Simulation summary

thortveitite (Sc$_2$Si$_2$O$_7$) (space group C2/m), +1.2% isotropic strain within the (001) plane by r2SCAN => static ε$_r$ 10.1
ullmannite-type IrBiSe by PBEsol => frequency of the lowest Γ-point optical mode (negative values denote imaginary frequencies) 78.10 cm^-1, isotropic average of the lattice thermal conductivity tensor at room temperature 13.59 W/m-K, average κ$_L$ at room temperature (isotopically pure) 13.68 W/m-K